antiparallel bilayer of Sb2Te3 sliding from AbCaB CbAcB to AbCaB AcBaC stacking, stacking order: bottom → top, anions: uppercase by optB86b-vdW (remark: not checked against measurements; sensitive to the choice of valence shells) -> interlayer cohesive energy 24.62 meV/Å^2, activation energy for interlayer sliding 35.82 meV per unit cell, interlayer slip barrier per unit interface area 2.272 meV/Å^2, maximum interlayer shear stress 468 MPa
aqueous reaction of HF with the Ga-silicate model cluster [Ga(OH)3-OSi(OH)3]⁻ to break the Ga-O bond, extra explicit H2O: 3, etchant: 1 mol/L, path: alternative to lowest found, mechanism: metal binds incoming group first by LC-ωPBE-D3(BJ)/SMD//B3LYP-D4 (remark: this method missed its lab check; the metal has fewer neighbors than in many solids, so may react far more easily than its film; the metal may hold too few waters; ωB97M-V's barriers on metals are below measured ones; forms with a further bridge, which can be much lower, were left out) -> activation free energy at 25 °C (largest rise from the reactants or any earlier minimum) 60.3 kJ/mol